First-principles data

r²SCAN predicts that an extra Sn atom in amorphous phosphosilicate with eight Si per P (average of the lowest-energy sites of the cells) (remark: not checked against measurements; the glass is a bond-switching model) has a (0/2+) defect level above the top of the valence band of 2.57 eV.
r²SCAN gives interstitial K in zinc-blende GaP (space group F-43m) (remark: this charge state isn't settled) a d_min(K–P), q = -1 of 2.68 angstrom.
optB88-vdW//rev-vdW-DF2 gives surface decomposition of CH3CHCH* to CH3CCH* + H* on the Al termination of NiAl(100) (remark: the same calculation in rev-vdW-DF2 missed its lab check) an Ea from the adsorbed reactant of 0.39 eV.
PW6B95-D3(BJ)//ωB97X-D3(BJ) predicts that the homogeneous gas reaction in which YCl3 and SiH2Cl2 swap ligands to yield YHCl2 and SiHCl3 (remark: not checked against measurements) has a TS enthalpy at 298 K relative to separated reactants (singlet pathway, step 1 of 2) of 28.8 kJ mol⁻¹.
r²SCAN predicts that a Zn atom (with a share of the trapped electrons; neighbours O at 1.86, 1.99 and 2.01 Å; nearest metal In at 2.66 Å; 5.62 Å from the defect) at interstitial H (charge -1; as a hydroxyl; nearest metals In at 2.5 Å, In at 2.7 Å, In at 2.8 Å, In at 2.8 Å and In at 3.1 Å) in amorphous InZnO_x (In/Zn = 1/1) (remark: such values missed their lab check; a learned potential made the glass; it may ionize in a larger cell; metals trap two of the electrons, and in HSE06 such forms are almost never as stable as charge +1) has a nuclear quadrupole coupling constant C_Q of ⁶⁷Zn of -23.8 MHz and a η (EFG) of 0.22.
HSE predicts that the complex formed by a niobium dopant on a hafnium site and the fluorine interstitial (Nb_Hf–F_i) in monoclinic hafnium(IV) oxide (charge +1, spin 1/2, about C1 symmetry, nucleus: O with 3 Hf at 2.06 to 2.15 Å and 1 O at 2.23 Å, 2.23 Å from the atom with the most spin) has an isotropic part of the ¹⁷O hyperfine tensor of -50.5 MHz, a uniaxial hyperfine constant b of the oxygen-17 nucleus (A∥ = a + 2b) of -31.7 MHz, an electric quadrupole interaction constant eQV_zz/h of O-17 of -2.55 MHz, a quadrupole asymmetry parameter of 0.76, a local spin population from Voronoi analysis of 0.186 electrons and a s contribution to the site's PAW-sphere spin magnetisation of 0.007 electrons.
DD-PBE0 on r²SCAN+rVV10 geometries predicts that Sr4Ti3O10:Ba (Ruddlesden-Popper structure, 1 Ba in place of Sr per 2 f.u.) (stress-free, space group Amm2) (remark: not checked against measurements) has a calculated band gap of 3.40 eV.
r²SCAN+rVV10//rev-vdW-DF2 predicts that the reaction RuO3* → RuO2* + O* on Al/Ru-terminated RuAl(110) (remark: the same calculation in rev-vdW-DF2 missed its lab check; the barrier may be far too high, as the top wasn't joined to the reactant; no saddle, as the path falls straight to the products; the slab's lower magnetic state isn't used) has an activation energy along the proposed path, from the adsorbed reactant of 0.09 eV and a maximum energy along the proposed reaction path, relative to the gas-phase reactant of -5.80 eV.
PBEsol on r²SCAN geometries predicts that the osmium interstitial (Os_i) in divanadium nitride (V2N) (space group P-31m) (remark: not checked against measurements) has an E_sol(Os) vs. bulk Os of 5.62 eV.
DD-r²SCAN predicts that the complex formed by an aluminum dopant on a silicon site and a germanium dopant on a silicon site (Al_Si–Ge_Si) in α-quartz silicon(IV) oxide (space group P3221) (net magnetization 2 μB (q = +1), 1 μB (q = 0), metastable geometry for q = +1) (remark: the pair isn't bound at some charges) has a (0/+) defect level above the top of the valence band of 1.69 eV and a (0/+) defect level below the bottom of the conduction band of 8.89 eV.
HSE06-D3(BJ)//r²SCAN+rVV10 gives the reaction O-H* + O-Ti(NMe2)3* → (O)2Ti(NMe2)2* + HNMe2 (later ligand exchange; following O-H* + Ti(NMe2)4 → O-Ti(NMe2)3* + HNMe2; the grafted Ti is bonded to one O of the surface) on Si(100)-2×1 saturated with coadsorbed OH and H (one pair per dimer, all OH on one side of the row) (periodic cell with a 1.18 nm² cross section) (remark: its k-points omit Γ, so the gap may be too wide; the saddle covers only part of the step) a calculated band gap Eg of the thin slab with surface states at the transition-state geometry of 1.92 eV.
harmonic transition-state theory on RPBE//rev-vdW-DF2 predicts that the reaction CH3NC* → CH2NC* + H* on Si/Ti-terminated C54-TiSi2(131) (axes a < b < c) has a log10 k_fwd (s⁻¹) at 200 °C of 2.7, a log10 k_fwd (s⁻¹) at 300 °C of 4.4, a log10 k_fwd (s⁻¹) at 400 °C of 5.5 and a log₁₀(k_−1/s⁻¹), reverse step, per site with θ = 1 for each reacting adsorbate, T = 300 °C of 8.6.
PBEsol ΔSCF on HSE06 geometries predicts that an Al atom (bonded to 5 O at 1.80 to 1.90 Å; 3.4 Å from the defect's centre; 4.0 Å into the amorphous Al2O3 from the interface) at an O vacancy (charge 0; 1.9 Å into the amorphous Al2O3 from the interface) in a stack of Al2O3 (amorphous) on Ga2O3(-201) (β phase) (remark: atoms' shifts narrowly missed their lab check; one small model of the interface; the glass has partly ordered; the frozen core made Al's shifts 12% off in test molecules) has an Al 2p core-level shift relative to the same atom in the defect-free structure of -0.08 eV, an Al 2p core-level shift in the initial-state approximation, with respect to the same atom in the absence of the defect of -0.01 eV and a final-state relaxation contribution to the Al 2p BE shift vs. the same atom with no defect of -0.07 eV.
r²SCAN gives the complex formed by a carbon dopant on an oxygen site and a scandium dopant on a hafnium site (C_O–Sc_Hf) in hafnium zirconate (HfZrO4) (space group Pc) (polar orthorhombic, layer-by-layer Hf/Zr ordering on (001), defect charge -1, O site (nearest neighbors: 2 Hf at 2.04–2.13 Å, 1 Zr at 2.17 Å)) a Bader effective charge of an individual Hf atom at a distance of 3.0 Å from the defect center of 2.53 e, an average net Bader charge of 2 oxygen atoms at a distance of 3.1 Å from the defect centre of -1.31 e, a Bader effective charge of an individual Zr atom at a distance of 3.1 Å from the defect center of 2.62 e, a Bader effective charge of an individual O atom at a distance of 3.5 Å from the defect center of -1.32 e, a Bader effective charge of an individual O atom at a distance of 3.6 Å from the defect center of -1.34 e and a Bader effective charge of an individual O atom at a distance of 3.8 Å from the defect center of -1.34 e.
r²SCAN+rVV10 predicts that the band of the rock of CH3 bonded to Sn (the higher in wavenumber of 2 such; 3 modes per cell) at the reacting site before the step O-SnMe3* + H2O → O-SnMe2(OH)* + CH4 (earlier: SnMe4 binds at O-H and loses Me as CH4) on amorphous InGaZnO4 with 6.9 OH/nm² (lateral cell size 1.2 nm²) (remark: such values missed their lab check in r2SCAN+rVV10; one small patch, and a learned potential made the glass) has a harmonic band position averaged over modes with intensities as weights of 794 cm⁻¹ and a ν̃_harm with H replaced by ²H of 605 cm⁻¹.
PBEsol on HSE06 geometries predicts that Zn on Si's site in zinc-blende SiGe (space group F-43m) (an ordered alloy, charge 0, spin 1, about C3v symmetry) (remark: probably depends on the cell's size) has an integrated spin density summed over all Ge sites of 1.07 electrons, an integrated spin density summed over all Si sites of 0.82 electrons and an integrated spin density summed over all Zn sites of 0.11 electrons.
r²SCAN+rVV10//rev-vdW-DF2 predicts that the reaction C2H2* + O* → CHC* + OH* on Rh(100) (remark: not checked against measurements) has a surface reaction energy ΔE, each adsorbate in its own cell of 0.02 eV.
rev-vdW-DF2 gives CO(ads) on (Al,Rh)-terminated RhAl(110) with Al(CH3)(ads) already present at 5.9 nm⁻² (simulation cell of 1.01 nm² in the surface plane) (remark: this method missed its lab check on clean surfaces; the layer rearranges into a higher form than its reference, and a lower one may exist) a chemisorption or physisorption energy (negative if bound) of -1.01 eV and a change in E_ads with respect to the pristine surface (positive = less strongly bound) of 0.88 eV.
DD-PBE0 gives F_O in amorphous Ga-Zn oxide (Ga:Zn = 1:5) (O site originally coordinated by Ga (1.84 Å) and three Zn (1.96, 2.06 and 2.15 Å)) (remark: a learned potential made the glass; not checked against measurements; one site in one model) a Fermi level, counted upwards from the conduction band minimum, at which the ion takes two electrons and parts into a neutral O vacancy and a distant ion (charge +1) of -0.45 eV.
r²SCAN molecular dynamics gives the As primary knock-on atom (PKA) in indium gallium arsenide (InGaAs2) (zinc blende, CuAu-type order, NN shell 2 Ga + 2 In, N = 144 atoms, 0 K, recoil at ~3° to [111] and 70° to the nearest bond, impact parameter 2.2 Å w.r.t. the As atom 3.3 Å ahead) a maximum PKA displacement at a recoil energy of 6.91 eV of 2.34 angstrom, a maximum PKA displacement at a recoil energy of 8.29 eV of 2.63 angstrom, a maximum PKA displacement at a recoil energy of 9.09 eV of 2.84 angstrom and a maximum PKA displacement at a recoil energy of 9.95 eV of 3.49 angstrom.
r²SCAN predicts that an O atom (bonded to 1 In and 3 Zn; 3.64 Å from the defect) at interstitial H (charge -1; as a hydroxyl; nearest metals Zn at 2.3 Å, In at 2.4 Å, Zn at 2.5 Å, Zn at 2.6 Å and In at 3.1 Å) in amorphous InZnO_x (In/Zn = 1/2) (remark: such values missed their lab check; a learned potential made the glass; it may ionize in a larger cell; metals trap two of the electrons, and in HSE06 such forms are almost never as stable as charge +1; includes a lasting rearrangement of the glass) has a nuclear quadrupole coupling constant C_Q of ¹⁷O of -1.50 MHz and a η (EFG) of 0.87.
PBEsol on r²SCAN+rVV10 geometries gives a shorted capacitor of monoclinic (P21/c) Hf0.5Zr0.5O2 (001) between O-ended IrO2(100) electrodes (8 cation planes thick, ordered alloy, clamped to the polar phase's lattice, twofold axis a along the polar phase's long axis, rutile IrO2 strained to fit the film, abrupt single-domain model) (remark: not checked against measurements; the reference film became distorted at an interface) a relative energy E_rel (reference: same electrode/film/electrode stack with a polar film) of 0 meV per formula unit and an interface-and-field contribution to the energy relative to the polar capacitor of 0.48 J m-2.
HSE06 on r²SCAN geometries gives an O atom (neighbours Zn at 2.05 Å (which has 4 O), In at 2.07 Å (5 O), In at 2.15 Å (5 O), In at 2.39 Å (5 O); 3.62 Å from the defect) at an O vacancy holding one H (charge -1; as H on metal; the missing O was bonded to 2 In and 2 Zn; nearest metals Zn at 1.9 Å, In at 1.9 Å, Zn at 2.1 Å, In at 2.4 Å and Zn at 2.7 Å) in amorphous InZnO_x (In/Zn = 1/3) (remark: such values missed their lab check; a learned potential made the glass; it may ionize in a larger cell; metals trap two of the electrons, and in HSE06 such forms are almost never as stable as charge +1) a nuclear quadrupole coupling constant C_Q of ¹⁷O of 3.47 MHz and a η (EFG) of 0.44.
DD-r²SCAN predicts that a cobalt dopant on a zinc site (Co_Zn) in sphalerite (zinc monosulfide) (charge-state-specific ground-state geometry) (remark: not checked against measurements) has a minimum eigenvalue of the elastic dipole tensor P(q = -1), electron chemical potential at the VBM (positive for a defect that expands the host) of -2.2 eV, a median eigenvalue of Pij for q = -1 and EF = Ev (positive = lattice expansion) of -2.2 eV and a maximum eigenvalue of the elastic dipole tensor Pij for q = -1 and EF = E_VBM (positive = expansive) of -0.7 eV.